Calculated properties

When 2H-SiC is calculated with r²SCAN, the strain at the best match to GaN(0001) that keeps its symmetry is 3.5 %, the smallest cell that fits GaN(0001) within 2% is 105 Å², the strain at the best simple match to GaN(0001) that keeps its symmetry is 3.51 % and the strain at the best simple match to GaN(0001) is 3.5 %.